Task: estimate the HSE06 result for Lu3Zn3Ge2SbO14 (P321).
Answer: computed band gap 4.57 eV

Q: What does r2SCAN give for CoNi14In7 (Amm2, No. 38)?
A: The computed band gap is 0.00 eV.

Task: estimate the HSE06 result for Bi2ScS4Cl (C2/m, No. 12).
Answer: computed band gap 2.52 eV

Task: estimate the HSEsol result for CsTbZnSe3 (Cmcm) (remark: 4f levels left out).
Answer: computed band gap 2.92 eV